First-principles data

the gas-phase electron-impact dissociative ionization RuO₂Br₂ + e⁻ → O⁺ + RuOBr₂ + 2e⁻ was studied in PBE0-D3(BJ)//ωB97X-D3(BJ) (remark: not checked against measurements; a ground state's spin is unsure), where its Eth (thermochemical, 0 K) equals 17.56 eV.
the gas-phase dissociative electron attachment e⁻ + Rh(MeCp)(C4H6) → Rh(MeCp)⁻ + 1,3-C4H6 (ligand: butadiene) was studied in B2GP-PLYP-D3(BJ)//ωB97X-D3(BJ) (remark: not checked against measurements), where its Eth (thermochemical, 0 K) equals 3.22 eV.
Within PBE0-D3(BJ)//ωB97X-D3(BJ), the gas-phase dissociative electron attachment e⁻ + SiMe3(OiPr) → SiMe2(OiPr) + CH3⁻ (remark: not checked against measurements) is found to have an Eth (thermochemical, 0 K) of 3.90 eV.
Within B2GP-PLYP-D3(BJ)//ωB97X-D3(BJ), the gas-phase dissociative ionization e⁻ + Nb(NtBu)(NEt2) → Nb(NEt2)⁺ (rearranged) + NtBu + 2 e⁻ (remark: not checked against measurements; a ground state's spin is unsure) is found to have an Eth (thermochemical, 0 K) of 11.07 eV.
the gas-phase dissociative electron attachment e⁻ + HfCpCl → HfCl⁻ + Cp was studied in CCSD(T)//ωB97X-D3(BJ) (remark: not checked against measurements; a ground state's spin is unsure), where its Eth (thermochemical, 0 K) equals 4.20 eV.
Within CCSD(T)//ωB97X-D3(BJ), the gas-phase dissociative electron attachment e⁻ + GeH2(OMe2) → GeH(OMe2) + H⁻ (remark: not checked against measurements) is found to have an Eth (thermochemical, 0 K) of 2.30 eV.
the gas-phase dissociative electron attachment e⁻ + SnH2 → SnH + H⁻ was studied in B2GP-PLYP-D3(BJ)//ωB97X-D3(BJ) (remark: not checked against measurements), where its Eth (thermochemical, 0 K) equals 1.99 eV.
the gas-phase dissociative electron attachment e⁻ + InH3(SMe2) → InH2(SMe2) + H⁻ was studied in CCSD(T)//ωB97X-D3(BJ) (remark: not checked against measurements), where its Eth (thermochemical, 0 K) equals 2.41 eV.
the gas-phase dissociative electron attachment e⁻ + Ge(OH)(Me-amd) → Ge(Me-amd)⁻ (rearranged) + OH (Me-amd: N,N'-dimethylacetamidinato) was studied in PBE0-D3(BJ)//ωB97X-D3(BJ) (remark: not checked against measurements), where its Eth (thermochemical, 0 K) equals 3.99 eV.
the gas-phase dissociative electron attachment e⁻ + isoprene → CH2CHC(CH2)2 + H⁻ (parent molecule: 2-methyl-1,3-butadiene) was studied in ωB97M-V//ωB97X-D3(BJ) (remark: not checked against measurements), where its Eth (thermochemical, 0 K) equals 3.05 eV.
gas-phase negative ion formation via e⁻ + MoO₂S → MoOS + O⁻ was studied in r2SCAN-D4//ωB97X-D3(BJ) (remark: not checked against measurements), where its Eth (thermochemical, 0 K) equals 4.53 eV.
the gas-phase dissociative electron attachment e⁻ + BClBr2 → BClBr⁻ + Br was studied in ωB97M-V//ωB97X-D3(BJ) (remark: not checked against measurements), where its Eth (thermochemical, 0 K) equals 2.69 eV.